{"compound": "Y4Bi2PTe", "space_group": "P2/m", "method": "r2SCAN+rVV10", "4d-projected local density of states at the Fermi level per eV per yttrium atom": 0.42, "6s-projected local density of states at the Fermi level per eV per bismuth atom": 0.003, "6p-projected local density of states at the Fermi level per eV per bismuth atom": 0.098, "3p-projected local density of states at the Fermi level per eV per phosphorus atom": 0.054, "5s-projected local density of states at the Fermi level per eV per tellurium atom": 0.005, "5p-projected local density of states at the Fermi level per eV per tellurium atom": 0.054}
{"compound": "ordered Sn0.25Ge0.5Si0.25", "space_group": "I-42d", "method": "r2SCAN + SOC", "VB split-off energy [eV]": 0.31, "SOC-induced valence-band spin splitting [meV]": 0.00, "α (VB spin splitting) [eV Å]": 0.12, "SOC-induced conduction-band spin splitting [meV]": 0.00}
{"compound": "HfZrBiAs", "space_group": "P-6m2", "method": "r2SCAN", "mean interband ε″ (800–2500 nm)": 34}
{"compound": "ScZrF6", "space_group": "Fm-3m", "method": "r2SCAN", "density of states at the Fermi level [per eV per atom]": 0.40}